Calculated properties

formula, space group, system, theory, result
InGaAlAs₃, Imm2, "neutral Al vacancy, 30-atom supercell", DFT-r2SCAN, mean outward displacement of first-shell atoms from the defect site -0.182 angstrom; max. displacement of host atoms 0.252 angstrom
ordered Hg₀.₅Zn₀.₅S, P3m1, -, PET-OMat-S (machine-learned potential), E_f -0.43 eV per atom
ordered Mg₀.₂Zn₀.₈S₀.₈Se₀.₂, R3m, "(112̄0) face, thickness t = 5.8 Å", DFT-PBEsol, electron affinity 3.51 eV
ordered Ga₀.₇₅Al₀.₂₅As₀.₂₅Sb₀.₇₅, P3m1, "Se substituting for Sb (next to 3 Al and 1 Ga), with 16.7% selenium", DFT-PBE, unit cell dimension a 4.329 angstrom; lattice parameter c 13.79 angstrom; average bond length at the dopant site (4 nearest neighbors) 2.581 angstrom; atomic volume change ΔΩ/Ω0 -1.746 %